Compound & Case & Method & Remark & ΔE‡ relative to the separated reactants [eV] & Activation energy from the adsorbed state [eV] \\
\hline
bare W(110) slab & reaction [C4H11O3P]* + Mo(cht)(CO)3 → [C4H11O3P]Mo(cht)(CO)2* + CO (Mo(cht)(CO)3 = tricarbonyl(cycloheptatriene)molybdenum) at a full inhibitor layer of butylphosphonic acid (bound by BuPO3H2 → PC4H10O3* + ½ H2; 5.4 per nm²), 1.48 nm² surface unit cell & r²SCAN+rVV10 & not checked against measurements; from a constrained structure, not a true saddle & 5.63 & 6.30 \\